1. SrSi₃O₇ (No. 4), hydrogen interstitial (Hᵢ): r2SCAN, against HSE06's band edges donor CTL below the CB minimum 2.05 eV, acceptor CTL w.r.t. VBM 4.63 eV, min(ET − EV, EC − ET) for the deepest defect level 2.05 eV, defect formation energy of the +1 hydrogen interstitial at the valence band edge with respect to gaseous H₂ -2.77 eV
2. BeSi₃As₂ (No. 115), hydrogen interstitial (Hᵢ): r2SCAN, against HSE06's band edges donor CTL below the CB minimum 0.47 eV, min(ET − EV, EC − ET) for the deepest defect level 0.47 eV, acceptor CTL w.r.t. VBM 0.72 eV, E_f(H_i⁺, EF = E_VBM) 1.32 eV
3. open-framework Si (Si24) (Cmcm), interstitial H: r2SCAN, against HSE06's band edges donor CTL below the CB minimum 0.41 eV, min(ET − EV, EC − ET) for the deepest defect level 0.41 eV, acceptor CTL w.r.t. VBM 0.63 eV, E_f(H_i⁺, EF = E_VBM) 1.38 eV
4. WLa₆O₁₂ (No. 148), lanthanum-site calcium (CaLa): r2SCAN, against HSE06's band edges donor CTL below the CB minimum 3.55 eV, acceptor CTL w.r.t. VBM 1.06 eV, min(ET − EV, EC − ET) for the deepest defect level 1.06 eV
5. Al2PI2Br (I-4), Te on I's site: r2SCAN, against HSE06's band edges donor CTL below the CB minimum 2.70 eV, acceptor CTL w.r.t. VBM 1.03 eV, min(ET − EV, EC − ET) for the deepest defect level 1.03 eV, photon energy ħω_max at the maximum of the defect emission band 1.54 eV, classical carrier capture barrier ΔEb 1.59 eV
6. Sr₂P₇Br (No. 198), hydrogen interstitial (Hᵢ): r2SCAN, against HSE06's band edges donor CTL below the CB minimum 1.16 eV, min(ET − EV, EC − ET) for the deepest defect level 1.16 eV, acceptor CTL w.r.t. VBM 1.68 eV
7. Pd₂La₂O₇ (No. 227), oxygen-site nitrogen (NO): r2SCAN, against HSE06's band edges donor CTL below the CB minimum 1.08 eV, min(ET − EV, EC − ET) for the deepest defect level 0.96 eV
8. TiSi5O12 (P2), interstitial H: r2SCAN, against HSE06's band edges donor CTL below the CB minimum 1.73 eV, min(ET − EV, EC − ET) for the deepest defect level 1.73 eV, acceptor CTL w.r.t. VBM 4.98 eV, defect formation energy of the +1 hydrogen interstitial at the valence band edge with respect to gaseous H₂ -2.27 eV
9. high-barium disilicate, chlorine interstitial (Clᵢ): r2SCAN, against HSE06's band edges donor CTL below the CB minimum 4.34 eV, min(ET − EV, EC − ET) for the deepest defect level 2.23 eV, acceptor CTL w.r.t. VBM 2.23 eV
10. OsGaAl (Fdd2), interstitial H: a hydrogen-like model (on r2SCAN's band mass) (remark: a hydrogen-like estimate) donor CTL below the CB minimum 0.01 eV, min(ET − EV, EC − ET) for the deepest defect level 0.01 eV
11. Mg3Al4As6S8Br2 (P-3m1), P on S's site: r2SCAN+rVV10, against HSE06's band edges donor CTL below the CB minimum 1.89 eV, acceptor CTL w.r.t. VBM 0.22 eV, min(ET − EV, EC − ET) for the deepest defect level 0.22 eV
12. Ba3Sr9Bi4I4Br8 (C2), interstitial H: r2SCAN, against HSE06's band edges donor CTL below the CB minimum 1.21 eV, min(ET − EV, EC − ET) for the deepest defect level 0.79 eV, acceptor CTL w.r.t. VBM 0.79 eV, E_f(H_i⁺, EF = E_VBM) 0.63 eV